Simulation summary

BaSrGe [No. 216]
functional: DFT (r2SCAN)
Poisson's ratio (Hill average): 0.275
longitudinal speed of sound in a polycrystal: 3.301 km/s
transverse speed of sound in a polycrystal: 1.840 km/s
elastic Debye temperature: 177.6 K